At the transition-state theory on PBEsol with r2SCAN+rVV10's prefactor level, the isolated Mg adatom on Cu(111) at an A step (square microfacet) (remark: the same calculation in r2SCAN+rVV10 missed its lab check on barriers; only a scale, as the barrier is under 3 kT) shows a ledge-diffusion hop rate per path along the step bottom at 400 °C of 2.5e+11 s⁻¹.
At the ωB97X-D3(BJ) level, the transition state of the gas-phase protolysis NbF5 + PH3 → Nb(PH2)F4 + HF (singlet path) shows a breaking Nb–F bond length of 2.18 angstrom, an order of the breaking niobium-fluorine bond from Mayer analysis of 0.41, a breaking H–P bond length of 1.69 angstrom, an order of the breaking hydrogen-phosphorus bond from Mayer analysis of 0.50, a Nb···P separation in the nascent bond of 2.60 angstrom and a MBO(Nb···P) for the bond being formed of 0.82.
According to rev-vdW-DF2, subsurface interstitial H under the Si-terminated MnP-type RhSi(011) surface (axes b < a < c, the most weakly bound atom of an adsorbed layer of 10.1 H atoms/nm² (8 per cell), with the others left on the surface, most stable site 2.15 to 4.3 Å deep) has a H height above the topmost atoms of the clean surface of -4.28 angstrom, a nearest H–Rh separation of 1.81 angstrom, a nearest H–Si separation of 2.20 angstrom, a minimum separation between this H and the remaining H adatoms of 6.38 angstrom and a H Bader charge of -0.09 e.
According to r2SCAN on r2SCAN+rVV10 geometries, a surface Zr atom (bonded to 6 O, and to O of the adsorbate; 1.3 Å below the adsorbate-free surface's top heavy atom) beside reacted SOCl2 (split into OS (on O and Zr), HCl (with H from the slab, on Zr) and Cl (on Zr)) on hydroxylated m-ZrO2(-111) slab with 4.5 bridge-bonded OH per nm² of surface (θ = 0.75 nm⁻²) (remark: other products may be lower) has an initial-state Bader charge of Zr (no core hole) of 2.66 e and a q_Bader(Zr) with the core hole (hole charge included) of 2.71 e.
At the r2SCAN level, an added Ni atom in a-SiOCN (11% H) (for q = +1, averaged over cells with only the lowest-energy site of each counted) (remark: the glass is a bond-switching model) shows a Bader charge on the Ni atom of 0.69 e and a total magnetic moment of 1 μ_B.
At the HSE06 level, Ti on the Hf site paired with C on the O site in hafnium zirconate (HfZrO4) (Pc) (polar orthorhombic phase, Hf and Zr in alternate (001) planes, charge +1, spin 1/2, on the O site with 2 Hf and 1 Zr at a mean 2.11 Å, about C1 symmetry, nucleus: Hf with 6 O at 2.10 to 2.29 Å and 1 C at 2.29 Å, 2.29 Å from the atom with the most spin) (remark: hardly checked against measurements for such a metal; this charge is never the stable one; the isotropic part lacks core polarization) shows a ¹⁷⁷Hf isotropic hyperfine parameter a_iso of 57.9 MHz and a ¹⁷⁷Hf anisotropic hyperfine parameter b (A∥ = a + 2b) of 8.28 MHz.
According to r2SCAN, Al3Sc (Pm-3m) (L12 structure, in shear on (111) along [-1-12], other stresses relaxed) has a stiffness of the softest long-wavelength acoustic mode at a shear strain of 17.5% of 29.3 GPa.
According to transition-state theory on RPBE, Ta/Ni(111) (single adatom, 1.5% biaxial compression) (remark: not checked against measurements; only a scale, as the barrier is under 3 kT) has an adatom hop rate per path along the easy diffusion direction at 100 °C of 1.5e+11 s⁻¹, an adatom hop rate per path along the easy diffusion direction at 250 °C of 3.3e+11 s⁻¹ and an adatom hop rate per path along the easy diffusion direction at 400 °C of 5.1e+11 s⁻¹.
At the TASK level, a Ga vacancy near the interface of SiO2 on GaN(1-100) (6.2 Å into the GaN from interface 2, at a site bonded to 4 N) (remark: one site in one model; the defect moves or rebonds away from this site; a broken-symmetry spin state; the same calculation in HSE06 missed its lab check) shows a disproportionation energy U_eff for 2 D^q → D^(q+1) + D^(q−1), q = +2 of -0.48 eV and a disproportionation energy U_eff for 2 D^q → D^(q+1) + D^(q−1), q = +1 of 0.40 eV.
At the r2SCAN on HSE06 geometries level, a vacant O site paired with B on the Mg site in magnesium monoxide (MgO) (Fm-3m) (charge 0, spin 1/2, about Cs symmetry, nucleus: O with 5 Mg at 1.98 to 2.06 Å, 2.75 Å from the atom with the most spin) shows a ¹⁷O NQCC of 1.21 MHz and a spin-up minus spin-down electron count in the atom's Voronoi cell of 0.020 electrons.
According to RPBE on r2SCAN geometries, a Rh interstitial defect in Ti2AlN (P63/mmc) (remark: not checked against measurements) has a solution energy of Rh relative to bulk Rh of 0.72 eV.
According to HISS + one-dimensional multiphonon theory with HSE06 coupling, B on Be's site in wurtzite BeO (P63mc) (net spin 1 μB at charge -2 and 0 μB at charge -3, in a metastable form at charge -2) (remark: one charge is never the lowest (negative U); one vibration describes it poorly; the repulsion is overstated; such values missed their lab check badly, and real capture can be far faster) has an electron trapping cross-section at 300 K, direct multiphonon mechanism, trap charge -2 before capture of 6.7e-23 cm².